Computed values

When B4 Cr1 Gd1 in Pbam is calculated with r2SCAN, the formation energy is -0.7 eV/atom.
When Cu1 Fe3 O12 Sr4 in P4/mmm is calculated with r2SCAN+U, the ρ_calc is 5.66 g/cm³, the ΔE vs. competing phases is 41 meV per atom and the electronic density of states at the Fermi level N(E_F) is 0.28 per eV per atom.
When 1T-platinum diselenide is calculated with r2SCAN+rVV10, the formation energy is -0.4 eV/atom.
When Ga1 Mg3 N1 in Pm-3m is calculated with r2SCAN, the bulk modulus B is 81 GPa.
We ran optB86b-vdW on S2 Sb1 in C2/m and found that its ρ_calc is 4.37 g/cm³ and its ΔE vs. competing phases is 3 meV per atom.
When La3 Mg4 Sn4 in Immm is calculated with PBEsol, the net magnetic moment μ is 0.0 μ_B/atom.
When the (010) surface of Sb(N3)3 in P-1 is calculated with r2SCAN+rVV10, the specific surface energy is 0.1 J/m^2.
When a C1 Ta1 Ti1(100) slab in C2/m is calculated with r2SCAN, the specific surface energy is 2.5 J/m^2.
We ran r2SCAN on an Ir1 Mn1 Y1(121) slab in Imma and found that its work function is 3.6 eV.
When an Ag2 Pt1(01-11) slab in P-3m1 is calculated with r2SCAN, the work function is 4.7 eV.
We ran r2SCAN+D4 on Nb2 Te6 Ti1 in C2/m and found that its bulk modulus B is 27 GPa.
When a neutral Ca vacancy defect in Ca1 Rh2 Sn2 in P4/nmm is calculated with r2SCAN, the change in total cell magnetization due to one vacancy is 0.00 μB.
When an interstitial Al atom in Mo1 Ni1 P2 in P6_3/mmc is calculated with r2SCAN (remark: with one Ni atom pushed out of its site, with the framework broken), the binding energy for single-Al insertion is -2.01 eV.
We ran r2SCAN on the (10-3) surface of Ni4SnGe3 in P21/m (no spin) and found that its specific surface energy is 1.4 J/m^2.
We ran the study of adsorption in BEEF-vdW (on RPBE's structures) on a Cu1 Sb3 Ti2(110) slab in P-4m2 and found that its BEEF-vdW ensemble uncertainty in the H adsorption energy is 0.09 eV.
We ran r2SCAN on As1 Co8 Ga3 Mn4 in R-3m and found that its rigidity modulus is 103 GPa and its elastic modulus is 263 GPa.